{"formula": "amorphous In-Zn oxide (In:Zn = 2:1)", "case": "O atom (bonded to 1 In and 2 Zn; 3.24 Å from the defect) at an O vacancy with one H 4.4 Å away (charge -1; as H on metal; the missing O was bonded to 2 In and 2 Zn; the metals nearest to the vacant site are In at 1.8 Å, In at 2.0 Å, Zn at 2.2 Å, Zn at 3.2 Å and In at 3.5 Å)", "xc": "HSE06 on r2SCAN geometries", "remark": "such values missed their lab check; a learned potential made the glass; the structure isn't a minimum in HSE06; it may ionize in a larger cell; metals trap two of the electrons, and in HSE06 such forms are almost never as stable as charge +1", "¹⁷O quadrupolar coupling constant C_Q [MHz]": 5.01}
{"formula": "adsorbate-free AlAs(001)-c(4×4)β", "case": "reaction PH3(g) → PH2* + H* (dissociative adsorption) at the two atoms of one dimer (bare As and bare As), centre dimer within its dimer block, A = 1.28 nm²", "xc": "HSE06-D3(BJ)//r2SCAN+rVV10", "remark": "its k-points omit Γ, so the gap may be too wide; other bonds change too", "calculated band gap Eg of the thin slab with its surface states in the product-adsorbed configuration [eV]": 1.17}
{"formula": "GaSb (space group F-43m) doped with C to 1.1×10²¹ cm⁻³ (6.25% substitution of Sb)", "case": "without spin-orbit coupling, r2SCAN+rVV10 cell size and shape kept as before doping, periodically spaced neutral dopants", "xc": "HSE06 on r2SCAN geometries", "remark": "not checked against measurements", "energy difference between the valence band edge and the Fermi level (Ev − EF) [eV]": 0.327, "depth of EF below the CB edge [eV]": 0.676}
{"formula": "wurtzite GaN", "case": "Mn at the Ga position complexed with S at the N position, charge +1, spin 2, about Cs symmetry, nucleus: N with 4 Ga at 1.96 to 1.98 Å, 2.75 Å from the atom with the most spin", "xc": "r2SCAN on HSE06 geometries", "remark": "in a test radical the isotropic part was over 25% off the all-electron value", "a_iso(¹⁴N) [MHz]": 4.04, "¹⁴N anisotropic hyperfine constant b (A∥ = a + 2b) [MHz]": 0.53}
{"formula": "amorphous indium gallium zinc oxide with an atomic ratio of In:Ga:Zn = 5:1:6", "case": "O atom (bonded to 2 In and 2 Zn; 3.69 Å from the defect) at an O vacancy holding two H (charge 0; as one H on metal and a hydroxyl; the missing O was bonded to 2 In and 1 Ga; nearest metals Ga at 1.9 Å, In at 2.3 Å, In at 2.5 Å, Zn at 3.2 Å and Zn at 3.8 Å)", "xc": "HSE06 on r2SCAN geometries", "remark": "such values missed their lab check; a learned potential made the glass; it may ionize in a larger cell", "¹⁷O quadrupolar coupling constant C_Q [MHz]": -2.56}
{"formula": "TiSi-on-TiSi(210) thermal ALD (Si-terminated surface, b < c < a) with TiI4 in the first half-cycle and SiH2Cl2 in the second", "case": "doses: 10 Pa for 2 s then 100 Pa for 10 s, with 5 s purges", "xc": "a mean-field microkinetic model on rev-vdW-DF2 (worse than guessing on published processes)", "remark": "this model missed its lab check; some by-products' volatility is assumed; no growth of TiSi; that may be false, as this functional puts deposition too far uphill", "net Si deposition per ALD cycle at 100 °C [atoms/nm²]": 0.00, "net Ti deposition per ALD cycle at 100 °C [atoms/nm²]": 0.00, "net Si deposition per ALD cycle at 200 °C [atoms/nm²]": 0.00, "net Ti deposition per ALD cycle at 200 °C [atoms/nm²]": 0.00, "net Si deposition per ALD cycle at 300 °C [atoms/nm²]": 0.00, "net Ti deposition per ALD cycle at 300 °C [atoms/nm²]": 0.00}
{"formula": "amorphous indium gallium zinc oxide with an atomic ratio of In:Ga:Zn = 3:1:1", "case": "In atom (with a share of the trapped electrons; neighbours O at 2.07, 2.24, 2.25 and 2.36 Å; nearest metal Zn at 2.56 Å; 3.49 Å from the defect) at interstitial H (charge -1; as a hydroxyl; nearest metals Zn at 2.6 Å, In at 2.9 Å, In at 2.9 Å, Ga at 3.0 Å and In at 3.1 Å)", "xc": "LAK ΔSCF on r2SCAN geometries", "remark": "not checked against measurements; a learned potential made the glass; it may ionize in a larger cell; metals trap two of the electrons, and in HSE06 such forms are almost never as stable as charge +1; without the cell's charged background, about 0.2 eV higher per unit of positive charge", "core-electron binding energy shift ΔCEBE of In 3d from the In mean in the defect-free film [eV]": -0.62}
{"formula": "Ru(0001), with a quarter layer of O in hcp hollows (2×2)", "case": "Si atom (bonded to 3 O and C) of intact adsorbed Si(nPr)(OMe)3, coverage 0.57 per nm²", "xc": "PBEsol ΔSCF on r2SCAN+rVV10 geometries", "remark": "its lab check passed, but had no case like this", "Si 2p3/2 core-level binding energy relative to EF (calibrated against one experimental peak) [eV]": 102.04}
{"formula": "alpha-Al2O3", "case": "C at the O position complexed with Hf at the Al position, charge 0, spin 1/2, about C1 symmetry, nucleus: Al with 5 O at 1.87 to 2.06 Å and 1 C at 1.91 Å, 1.91 Å from the atom with the most spin", "xc": "HSE06", "²⁷Al CQ [MHz]": -13.6, "EFG asymmetry parameter η": 0.21, "spin density integrated over the atom's Voronoi cell [electrons]": 0.005, "s contribution to the site's PAW-sphere spin magnetisation [electrons]": -0.004, "PAW-sphere p spin population of the atom [electrons]": -0.004, "d contribution to the site's PAW-sphere spin magnetisation [electrons]": 0.003}
{"formula": "wurtzite GaN with Ca on 4.17% of the cation sites and Sn on 4.17% of the cation sites", "case": "stress-free, one quasi-random Ga44Ca2Sn2N48 cell, single domain", "xc": "LDA", "remark": "not checked against measurements", "piezoelectric stress constant e33 [C m⁻²]": 0.90, "piezoelectric stress constant e31 [C m⁻²]": -0.48, "piezoelectric stress constant e15 [C m⁻²]": -0.34, "e31,f piezoelectric coefficient of a substrate-clamped film [C m⁻²]": -0.74}
{"formula": "pristine (001) facet of monoclinic-phase ZrO2", "case": "ordered monolayer of the alcohol C10H5F17O (R-OH → RO* + H*, R = 1H,1H,2H,2H-perfluorodecyl, H* on a surface anion), surface density 2.48 molecules per nm², 2 in each cell", "xc": "rev-vdW-DF2", "remark": "this kind of calculation missed its lab check", "z_max(molecules) − z_max(uncoated surface), excluding H atoms [Å]": 10.0}
{"formula": "a regular Al-O bond near the interface of SiO2 on the polar faces of Al0.25Ga0.75N", "case": "0.1 Å into the amorphous SiO2 from interface 1, the metal face, (0001), of Al0.25Ga0.75N against SiO2, total charge 0, reaction: Al-O + H2O → Al-OH + H-O", "xc": "r²SCAN", "remark": "one path at one site in one model; may include a change elsewhere in the stack; not checked against measurements", "forward barrier height [eV]": 2.39, "energy of the transition state relative to the final state [eV]": 0.15, "reaction energy ΔEr (EFS − EIS) [eV]": 2.23}
{"formula": "β-Si3N4(0001) with surface group densities of 6.0 nm⁻² for NH2 and 6.0 nm⁻² for NH", "case": "etch step (*N)SiF3 + CHF3(g) → *N(CHF2) + SiF4(g) (CHF3 breaking the last Si-N back bond; once the site has reacted with 2 HF), in-plane cell area of 1.50 nm²", "xc": "transition-state theory on RPBE//r2SCAN+rVV10", "remark": "r2SCAN+rVV10 missed its lab check on barriers", "log base 10 of the number of barrier crossings per second per open site from the gas at 25 °C and 1 Torr": -62.9, "log base 10 of the number of barrier crossings per second per open site from the gas at 250 °C and 1 Torr": -35.6, "log base 10 of the number of barrier crossings per second per open site from the gas at 600 °C and 1 Torr": -20.9}
{"formula": "short-circuited W(110)/Hf0.5Zr0.5O2(001)/W(110) capacitor with a polar Pca2_1 film", "case": "8 cation planes thick, ordered alloy, bcc W strained to fit the film, abrupt single-domain model, polarization counted from cubic fluorite, with W in place of all the outermost cations and 1 O added for each outermost cation at its top interface", "xc": "PBEsol on r2SCAN+rVV10 geometries", "remark": "not checked against measurements; such voltages were far off in lab checks, mostly with the wrong sign", "built-in voltage (ΦBn,top − ΦBn,bottom)/q at D = 0 [V]": 0.23}
{"formula": "wurtzite AlN", "case": "Zr at the Al position complexed with Zr at the Al position, most stable configuration of each charge state", "xc": "r²SCAN", "remark": "the spin is unsure; not checked against measurements", "(1-/0) defect level above the top of the valence band [eV]": 4.21, "shift per unit pressure of the (0/-1) defect level measured from the valence band edge, ET − EV [meV/GPa]": 5, "pressure dependence of the (0/-1) level depth below EC, d(EC − ET)/dP [meV/GPa]": 37}
{"formula": "reaction SiH3CH3* → SiH2CH3* + H* on Si-terminated IrSi(011) (axes b < a < c) precovered with 4.4 PF3 per nm²", "case": "A = 1.57 nm²", "xc": "rev-vdW-DF2", "remark": "this method missed its lab check on clean surfaces' barriers; the clean surface's value is doubtful", "transition-state destabilisation relative to the clean surface, both energies referenced to the gas (positive = less stable) [eV]": 0.26}
{"formula": "the reaction CH2C* → CHC* + H* on Ni/Si-terminated NiSi(010) (axes b < a < c)", "xc": "harmonic transition-state theory on rev-vdW-DF2", "remark": "this method missed its lab check on barriers", "log10(k1/s⁻¹), forward step, T = 200 °C": -0.2, "log10(k1/s⁻¹), forward step, T = 300 °C": 2.2, "log10(k1/s⁻¹), forward step, T = 400 °C": 3.8, "base-10 logarithm of the per-site reverse rate constant in s⁻¹ at 300 °C and unit coverages": 6.9}
{"formula": "non-crystalline Ga2O3", "case": "Ga atom (bonded to 5 O; to 6 O without the defect; 2.18 Å from the defect) at an O vacancy (charge 0; the missing O was bonded to 4 Ga; nearest metals Ga at 1.2 Å, Ga at 1.7 Å, Ga at 2.2 Å, Ga at 2.5 Å and Ga at 3.5 Å)", "xc": "LAK on r2SCAN geometries", "remark": "such values missed their lab check; a learned potential made the glass", "C_Q (e²qQ/h) of ⁷¹Ga [MHz]": -17.1}
{"formula": "adsorbate-free Cu(111)", "case": "C atom (in C2H5; bonded to 3 H and C; one of 2 alike) of the adsorbed product of the step ZnEt* → Zn* + Et* (earlier: ZnEt2 dissociates at its bond to Et), adsorbate coverage of 1.14 per nm²", "xc": "r2SCAN on r2SCAN+rVV10 geometries", "remark": "the product may have lower forms", "Q_Bader of C (ground state) [e]": -0.03, "C Bader charge (core-hole state, incl. hole charge) [e]": -1.11, "core-hole-induced increase in the adsorbate's Bader electron count (overestimates CT)": 0.59, "initial-state C 1s CLS range over like atoms (max − min) [eV]": 0.05}
{"formula": "monoclinic Al8Mo3", "sg": "C2/m, no. 12", "case": "off-center substitutional Cl at the Al site, Al at 4i, first-shell neighbor Al at d = 2.65 Å, monoclinic angle 101°", "xc": "RPBE", "remark": "not checked against measurements", "formation energy above that of the most favorable Cl site, at the Al-rich extreme where the formation energy of a native defect falls to zero [eV]": 2.89, "formation energy above that of the most favorable Cl site, at the Mo-rich extreme where the formation energy of a native defect falls to zero [eV]": 0.52, "defect formation energy relative to the lowest-energy Cl site, with chemical potentials halfway between their extremes [eV]": 1.26}
{"formula": "antipolar Pbca ZrO2 (001) slab in vacuum (6 cation layers)", "case": "indexed on a 10.1 × 5.3 × 5.1 Å cell, clean surfaces, 1 La substituting for Zr and 1 interstitial H per 53 Å² cell, dopants in the surface cation layer", "xc": "one-shot HSE06 on r2SCAN+rVV10 orbitals and geometries", "remark": "not checked against measurements; includes a lasting rearrangement of the host; the k-mesh can miss a band edge", "depth of the valence band maximum below the vacuum level of the face near the dopants [eV]": 7.37, "ionization energy at the surface far from the dopants [eV]": 7.75, "depth of the conduction band minimum below the vacuum level of the face near the dopants [eV]": 2.29, "χ (surface far from the dopants) [eV]": 2.67, "calculated electronic band gap (counting any surface states) [eV]": 5.08}
{"formula": "H-terminated Ge(001)-(2×1) except at the reaction site", "case": "reaction InCl3(g) → InCl2* + Cl* (dissociative adsorption) at the two atoms of one dimer (bare Ge and bare Ge), surface supercell of 2.56 nm²", "xc": "r2SCAN+rVV10", "ZPE contribution to the overall reaction energy, from the separated reactants to the product [eV]": 0.03}
{"formula": "glassy SrTiO3", "case": "reaction Ti-O + NH3 → Ti-NH2 + H-O of one molecule with one Ti-O bond, at one 1.98 Å bond picked for a low transition state and for a low product, with the attacked Ti bonded to 5 O, and the leaving O to 3 Ti and 1 Sr at angles of 96°, 107° and 156° to the bond", "xc": "PBE0-D3(BJ) on r2SCAN+rVV10 geometries", "remark": "the same calculation in r2SCAN+rVV10 missed its lab check on reaction energies; a learned potential made the glass; other bonds change too; the search is unsure in glasses with a metal; the attacked bond doesn't fully break", "product-state energy with the free molecule plus empty glass as the zero of energy (negative = more stable) [eV]": -0.23}
{"formula": "bare MgO(100) surface", "case": "surface Mg atom (bonded to 5 O, and to N of the adsorbate; 0.1 Å above the adsorbate-free surface's top heavy atom; one of 2 alike) beside intact adsorbed SiMe2(NMe2)2, adsorbate coverage of 0.71 per nm²", "xc": "HSE06 ΔSCF on r2SCAN+rVV10 geometries", "remark": "its lab check passed, but had no case like this; its calibration, in a metal, may not carry over", "BE(Mg 2p3/2) relative to E_vac of the surface prior to adsorption (single-line experimental calibration) [eV]": 53.69}